Formula & Functional & Remark & Site-to-site σ of the effective U beside voids [eV] \\
\hline
interstitial O$_{2}$ molecule in amorphous In-Ga-Zn oxide (In:Ga:Zn = 1:4:1) & HISS & a learned potential made the glass; not checked against measurements, and a related check on crystals missed & 0.49 \\